{"formula": "Li2B3N3Br2", "sg": "P321", "xc": "DFT-HSE06", "theoretical least direct gap [eV]": 4.99}
{"formula": "Ra2MgCl6", "sg": "I4/m", "xc": "r²SCAN+rVV10", "theoretical least direct gap [eV]": 5.20}